Simulation summary

compound  symmetry  case  theory  result
Zr3SnO8  P2  -  r²SCAN  calculated minimum direct band gap 4.28 eV
monoclinic Na₂PtO₃  C2/m  temperature: 300  Boltzmann equation in PET-MAD (on a structure that the potential relaxed and DFT didn't)  direction-averaged lattice thermal conductivity at 300 K from the phonon BTE with a machine-learning interatomic potential 10.70 W/mK; maximum directional lattice thermal conductivity κ_lat at T = 300 K (BTE with MLIP force constants) 15.10 W/mK; phonon thermal conductivity κph in the direction where it is lowest, from the Boltzmann equation with an ML potential at 300 K 5.30 W/mK; ratio of κL along the most conductive direction to that along the least conductive at 300 K (Boltzmann transport, ML interatomic potential) 2.85; average isotopically pure lattice thermal conductivity at 300 K (BTE, machine-learning potential) 10.80 W/mK; average phonon broadening relative to mode frequency at 300 K from the BTE with a machine-learning force field 1.1 %